Simulation summary

When an uncomplexed tin point defect in HfO2 with μ(O) at −2 eV relative to its reference is calculated with VASP (HSE06 single points, Freysoldt), the trap depth of the first electron is 0.770 eV, the vertical excitation energy of the first trapped electron to the conduction band edge is 1.93 eV, the correlation energy (U) is -0.278 eV and the binding energy Eb is 0.000 eV. We ran r2SCAN on DyNi2Si (#62) (spin-restricted) and found that its volume is 14.9 Å3/atom. When LaPtCuPb2 (#129) is calculated with r2SCAN, the calculated E_gap is 0.00 eV. When CsZr2Sn2Te2 (#139) is calculated with r2SCAN, the formation energy per atom is -0.79 eV atom⁻¹.